1. dilithium metasilicate (Li2SiO3) [Cmc21], geometry: r2SCAN: an optimally tuned hybrid calculated smallest direct band-gap energy E_g,dir 9.66 eV